amorphous InGaZnO4 generated with a cooling rate of 3 K/ps, O atom (bonded to 1 In, 1 Ga and 1 Zn; 3.92 Å from the defect) at an O vacancy (charge 0; the missing O was bonded to 2 Ga and 1 Zn; nearest metals Ga at 1.4 Å, Zn at 1.4 Å, Ga at 2.1 Å, Zn at 3.5 Å and Zn at 3.6 Å) by LAK on r2SCAN geometries (remark: such values missed their lab check; a learned potential made the glass) => quadrupole coupling C_Q of ¹⁷O 5.02 MHz